Calculated properties

## Mg2Ni3Si Laves phase
DFT-PBEsol results
remark: not checked against measurements
squared Drude plasma energy (along a): 6.34 eV²
squared Drude plasma energy (along c): 24.5 eV²

## AuCu3-type YSn3
DFT-PBEsol results
remark: not checked against measurements
squared Drude plasma energy: 56.4 eV²

## LiPtGa2 (Fm-3m, no. 225)
DFT-r2SCAN results
remark: not checked against measurements
squared Drude plasma energy: 53.5 eV²

## LiRhIn2 (Fm-3m, no. 225)
r2SCAN + SOC results
remark: not checked against measurements
squared Drude plasma energy: 49.7 eV²

## LiCu2Ge (Fm-3m, no. 225)
DFT-PBEsol results
remark: not checked against measurements
squared Drude plasma energy: 58.7 eV²

## PtPb (P63/mmc)
DFT-r2SCAN results
remark: not checked against measurements
squared Drude plasma energy (along a): 55.4 eV²
squared Drude plasma energy (along c): 28.6 eV²

## α-diplatinum silicide
RPBE results
remark: not checked against measurements
squared Drude plasma energy (along a): 34.8 eV²
squared Drude plasma energy (along c): 79.4 eV²

## TiPt8 (I4/mmm, no. 139)
DFT-r2SCAN results
remark: not checked against measurements
squared Drude plasma energy (along a): 34.0 eV²
squared Drude plasma energy (along c): 39.0 eV²

## Heusler MgNi2In (Fm-3m)
RPBE results
remark: not checked against measurements
squared Drude plasma energy: 39.3 eV²

## blue gold (AuIn2)
r2SCAN + SOC results
remark: not checked against measurements
squared Drude plasma energy: 51.9 eV²

## eta2-CuAl
RPBE results
remark: not checked against measurements
squared Drude plasma energy (xx, along a): 35.5 eV²
squared Drude plasma energy (yy, along b): 49.9 eV²
squared Drude plasma energy (zz): 46.1 eV²

## calcium nickel nitride (P42/mmc, no. 131)
RPBE results
remark: not checked against measurements
squared Drude plasma energy (along a): 21.6 eV²
squared Drude plasma energy (along c): 0.542 eV²

## alpha-ThSi2-type lanthanum disilicide
RPBE results
remark: not checked against measurements
squared Drude plasma energy (along a): 24.4 eV²
squared Drude plasma energy (along c): 23.9 eV²

## HfMo2 (Fd-3m, no. 227)
RPBE results
remark: not checked against measurements
squared Drude plasma energy: 24.3 eV²

## Ta2Be (I4/mcm, no. 140)
r2SCAN + SOC results
remark: not checked against measurements
squared Drude plasma energy (along a): 15.3 eV²
squared Drude plasma energy (along c): 21.6 eV²

## AuAl (P21/m, no. 11)
RPBE results
remark: not checked against measurements
squared Drude plasma energy (xx, along a): 25.5 eV²
squared Drude plasma energy (yy, along b): 35.0 eV²
squared Drude plasma energy (zz): 60.7 eV²

## CrB-type calcium monosilicide
DFT-r2SCAN results
remark: not checked against measurements
squared Drude plasma energy (along a): 7.42 eV²
squared Drude plasma energy (along b): 3.71 eV²
squared Drude plasma energy (along c): 11.1 eV²

## 211 MAX phase Nb2AlC
r2SCAN + SOC results
remark: not checked against measurements
squared Drude plasma energy (along a): 30.8 eV²
squared Drude plasma energy (along c): 5.79 eV²

## D022 NbPd3 (I4/mmm, no. 139)
r2SCAN + SOC results
remark: not checked against measurements
squared Drude plasma energy (along a): 23.8 eV²
squared Drude plasma energy (along c): 13.0 eV²

## Li2AgSn (F-43m, no. 216)
r2SCAN + SOC results
remark: not checked against measurements
squared Drude plasma energy: 41.7 eV²

## tetragonal yttrium dicarbide (I4/mmm, no. 139)
DFT-PBEsol results
remark: not checked against measurements
squared Drude plasma energy (along a): 43.5 eV²
squared Drude plasma energy (along c): 62.8 eV²

## rhodium silicide (Pnma, no. 62)
r2SCAN + SOC results
remark: not checked against measurements
squared Drude plasma energy (along a): 1.46 eV²
squared Drude plasma energy (along b): 11.9 eV²
squared Drude plasma energy (along c): 5.33 eV²

## CaCu5-type SrCu5 (P6/mmm)
DFT-r2SCAN results
remark: not checked against measurements
squared Drude plasma energy (along a): 23.8 eV²
squared Drude plasma energy (along c): 56.8 eV²

## Li2PdIn (F-43m, no. 216)
RPBE results
remark: not checked against measurements
squared Drude plasma energy: 47.3 eV²

## D019 MoRh3
r2SCAN + SOC results
remark: not checked against measurements
squared Drude plasma energy (along a): 22.6 eV²
squared Drude plasma energy (along c): 24.2 eV²

## Li2RhAl (F-43m, no. 216)
RPBE results
remark: not checked against measurements
squared Drude plasma energy: 40.0 eV²

## YAu2 (I4/mmm, no. 139)
DFT-PBEsol results
remark: not checked against measurements
squared Drude plasma energy (along a): 23.5 eV²
squared Drude plasma energy (along c): 24.2 eV²

## CrB-type vanadium monoboride
RPBE results
remark: not checked against measurements
squared Drude plasma energy (along a): 11.4 eV²
squared Drude plasma energy (along b): 18.6 eV²
squared Drude plasma energy (along c): 18.1 eV²

## CsCl-type RuSi (Pm-3m)
DFT-r2SCAN results
remark: not checked against measurements
squared Drude plasma energy: 33.1 eV²

## LiPd (P-6m2, no. 187)
DFT-r2SCAN results
remark: not checked against measurements
squared Drude plasma energy (along a): 52.5 eV²
squared Drude plasma energy (along c): 12.1 eV²

## CaAg (Cmcm, no. 63)
DFT-PBEsol results
remark: not checked against measurements
squared Drude plasma energy (along a): 18.7 eV²
squared Drude plasma energy (along b): 19.7 eV²
squared Drude plasma energy (along c): 35.0 eV²

## cubic Laves phase Al2Lu (Fd-3m)
RPBE results
remark: not checked against measurements
squared Drude plasma energy: 18.0 eV²